{"compound": "intermetallic TiTaSn₄", "space_group": "I4/mcm", "system": "Mo_Ti defect, 1 in 4", "method": "MS0", "remark": "doubtful: it includes the strain energy of another functional's geometry", "energy of substitution [eV]": 1.20}
{"compound": "intermetallic Ti₃Nb₃Al₁₀", "space_group": "Cmmm", "method": "HSEsol", "electronic density of states near the Fermi level (within about 0.4 eV) [states/eV per atom]": 0.348}
{"compound": "hafnium niobium aluminum carbide HfNb₂AlC₂", "space_group": "P6₃/mmc", "method": "PET-OMat-S (machine-learned potential)", "incompressibility [GPa]": 184}
{"compound": "ruthenium diboride", "space_group": "Pmmn", "system": "Ca_Ru defect, 1 in 8", "method": "PBEsol+DMFT", "largest local d moment surviving at long times in the paramagnet [Bohr magnetons]": 0.115, "maximum short-time (τ = 0) d-shell moment [Bohr magnetons]": 1.516}
{"compound": "NaPdO₆I", "space_group": "P312", "system": "(112̄0)-oriented surface, 7.7 Å film", "method": "WC", "work function [eV]": 6.24}
{"compound": "indium gallium aluminum oxide InGa₂AlO₆", "space_group": "C2/c", "system": "(010)-oriented surface, 9.0 Å film", "method": "HSE", "electron affinity (EA) [eV]": 4.78}
{"compound": "titanium gallium arsenide Ti₁₀Ga₃As₃", "space_group": "P6̄2m", "system": "Hf_Ti defect (next to 2 As, 3 Ga and 10 Ti), 1 in 20", "method": "r²SCAN", "energy of substitution [eV]": -0.10}
{"compound": "BiSbSeTe₂", "system": "P_Sb defect in a sheet, 1 in 7", "method": "HSE", "calculated widest band gap in the vicinity of the Fermi level [eV]": 1.157, "calculated gap between the highest occupied and lowest unoccupied levels [eV]": 1.157}
{"compound": "intermetallic Ir₇Rh₃", "space_group": "C2/m", "system": "(010)-oriented surface, 3.8 Å film", "method": "HSE", "work function [eV]": 5.66}
{"compound": "Al4PAs3", "space_group": "P3m1", "system": "(11-20) surface, 4.0 Å film", "method": "DFT-LDA", "remark": "doubtful: it includes the strain energy of another functional's geometry", "surface formation energy [J m-2]": 0.80}
{"compound": "intermetallic Co₃Ga", "system": "thin film exposing the (100) face, about 7 Å thick", "method": "HSE", "calculated band-gap energy [eV]": 0.00}
{"compound": "CaF2-type platinum dialuminide", "system": "W_Pt defect, 1 in 8", "method": "r2SCAN+SOC", "electronic density of states near the Fermi level (within about 0.4 eV) [states/eV per atom]": 0.450}
{"compound": "Au5In2", "space_group": "C2/c", "system": "(001) surface, 3.8 Å film", "method": "GGA-PBEsol", "surface formation energy [J m-2]": 0.83}
{"compound": "magnesium titanium iridium boride Mg₂TiIr₅B₂", "space_group": "P4/mbm", "system": "N_B defect, 1 in 8", "method": "r2SCAN+SOC", "remark": "doubtful: it includes the strain energy of another functional's geometry", "energy of substitution [eV]": 3.76}
{"compound": "intermetallic Ru₆IrAg", "space_group": "P4/mmm", "method": "r2SCAN+D3(BJ)-ATM", "electronic density of states near the Fermi level (within about 0.4 eV) [states/eV per atom]": 1.122}
{"compound": "lanthanum copper aluminum silicide La₂CuAl₆Si₄", "space_group": "R3̄m", "system": "(101̄1)-oriented surface, 10.8 Å film", "method": "r²SCAN", "electronic density of states near the Fermi level (within about 0.2 eV) [states/eV per atom]": 0.306}